First-principles data

1. Ni3 W1 in #194: SevenNet-l3i5 (machine-learned potential) ΔHf -0.11 eV atom⁻¹
2. N2 Na1 Ta1 in #166: HSE06@PBE theoretical Eg 2.33 eV
3. Co2 P1 Si1 Y1 in #107: HSE06 hybrid DFT theoretical Eg 0.00 eV
4. Cu2 Ir1 Zn3 Zr3 in #189: r2SCAN+rVV10 atomic volume 16.0 Å3/atom
5. C4 Hf1 Si3 in #160: r2SCANh theoretical minimum direct band gap 2.240 eV
6. InGa2BP4 in R3m, -0.5% biaxial strain in the (0001) plane: GFN1-xTB (tight binding) (remark: without LO-TO splitting) top zone-centre optical mode 650 1/cm
7. Pt1 Sr1 Zn1 in #194: r2SCAN meta-GGA direction-averaged Drude plasma frequency 5.096 eV, in-plane Drude plasma frequency 5.547 eV, ħω_p,c 4.046 eV, direction-averaged ρλ 16.39 10⁻¹⁶ Ω m², in-plane ρλ product 14.12 10⁻¹⁶ Ω m², ρλ product along [001] 24.18 10⁻¹⁶ Ω m²
8. Al1 Lu1 in #221, uniaxial strain ε = +0.8% along [001]: r2SCAN meta-GGA (remark: doubtful: the differences between the cells may be largely numerical noise or rounding) softest optical mode frequency at q = 0 (negative if unstable) 235.7 1/cm
9. Al3 Cu1 Ni1 Pd1 Y3 in #174: r2SCAN meta-GGA lattice parameter a 7.010 Å, unit-cell edge length c 4.019 Å, ρ 5.594 g/cm^3, average nearest-neighbor distance 2.715 Å
10. Li2PdSb in F-43m: HSEsol atomic volume 15.4 Å3/atom
11. paraelectric BaAl2O4, uniaxial strain ε = -0.75% along [1-100]: DFT (PBEsol) softest optical mode frequency at q = 0 (negative if unstable) 41.96 1/cm
12. Hf3 Sb1 in #223: PET-MAD-S 1.6 (machine-learned potential) ΔHf -0.36 eV atom⁻¹
13. In2Ga2AsSb3 in Pmm2: r2SCAN meta-GGA ΔHf -0.25 eV atom⁻¹
14. Hf1 Pt1 S4 in #164, (0001)-plane biaxial strain: +2%: SevenNet-0+D3(BJ) (machine-learned potential) (remark: without LO-TO splitting) top zone-centre optical mode 339 1/cm
15. TiNb3 in P4/nmm: DFT (PBEsol) ρ 7.857 g/cm^3, average nearest-neighbor distance 2.805 Å, lattice parameter a 3.269 Å, unit-cell edge length c 12.92 Å, average distance from the Nb site to the atoms in its nearest-neighbour shell 2.960 Å
16. As1 Cu1 Ni1 in #129, at the lattice parameters of NiZnAs: HSE06 hybrid DFT theoretical Eg 0.00 eV